First-principles data

VSn3S8 (P-3m1)
functional: PBE+D3(BJ)
remark: doubtful: the cell's symmetry or starting geometry may have kept it from a lower structure
formation energy: -0.58 eV per atom

In3P2As (P3m1), neutral V_As defect, 24-atom supercell
functional: revPBE+D3
remark: doubtful: the moment doesn't fit the electron count, so bands are partly filled on this k-mesh
net spin moment of the cell: 0.556 μB
largest spin moment on one atom: 0.036 μB

YRuBi (F-43m), (110) surface, 11.8 Å film
functional: PBE
work function: 3.55 eV

SiGe (P3m1), As substituting for Ge (site 3 of 6), 1 in 18
functional: r2SCAN
theoretical widest gap near the Fermi level: 0.417 eV
theoretical gap between filled and empty levels: 0.000 eV
experiment: Si0.5Ge0.5 (alloy, amorphous): optical gap = 1.45 eV (film, hydrogenated a-Si,Ge:H, about 50 at.% Ge, glow discharge, Tauc plot)

scheelite NbLaO4, (001) face, 5.7 Å thick film
functional: WC
electron affinity: 2.62 eV

Y3SeS2 (Immm)
functional: PBEsol
mean distance from Se to its 6 nearest neighbours: 2.829 Å

PdCo (R-3m), (11-20) face, 4.0 Å thick film
functional: LDA
work function: 4.79 eV

IrSbS (Pmn21), Cl substituting for S, 1 in 8
functional: optB88-vdW
theoretical widest gap near the Fermi level: 0.479 eV
theoretical gap between filled and empty levels: 0.000 eV